{"formula": "melt-quenched amorphous InGaZnO4 (quench rate 270 K/ps)", "case": "Zn atom (neighbours O at 1.93, 1.97, 1.98 and 2.04 Å; nearest metal Ga at 2.88 Å), sample 5, generated by quenching, no defect introduced", "xc": "LAK ΔSCF on r2SCAN geometries", "remark": "not checked against measurements; a learned potential made the glass", "Zn 2p BE shift vs. mean Zn BE of the defect-free film [eV]": 0.57}